First-principles data

Q: What does r2SCAN give for Al₄YN₅ (#160)?
A: The heat of formation is -1.52 eV/atom.

Task: estimate the r2SCAN result for TaHf₇Tl₃Sb₄S₂₄ (#149).
Answer: bulk modulus K 25 GPa

Task: estimate the r2SCAN result for KBa3TaO6 (R-3c).
Answer: heat of formation -2.94 eV/atom

Q: What does r2SCAN+rVV10 give for Ra9Hg2Se9 (I4/mmm)?
A: The rigidity modulus is 16 GPa and the elastic modulus is 42 GPa.

Task: estimate the PBEsol result for Y₂TeSe (#160).
Answer: magnetic moment per atom 0.00 Bohr magnetons per atom

Q: What does r2SCAN give for Co₄Mn₂BaAs₄ (#139)?
A: The bulk modulus K is 90 GPa.

Q: What does r2SCANh give for GdPb₁₄NaTe₂₄ (#1)?
A: The magnetic moment per atom is 0.17 Bohr magnetons per atom.

Task: estimate the r2SCAN result for ThAgPO (P4/nmm).
Answer: V/N 17.4 Å^3/atom

Task: estimate the r2SCAN+U, at the ground state's structure result for Li4Sr4Ga3AlN8 (Pm).
Answer: estimated energy separation from the Ce³⁺ 5d state to the conduction band minimum 0.55 eV

Q: What does r2SCAN give for V₄RhS₈ (#2)?
A: The bulk modulus K is 74 GPa.

Q: What does r2SCAN give for ZnCdSiO₄ (#62)?
A: The bulk modulus K is 133 GPa.

Q: What does r2SCAN give for B-tantalum pentoxide(100) surface (#15) (on: cation)?
A: The NH₃ adsorption energy at a metal or metalloid cation site is -1.32 eV.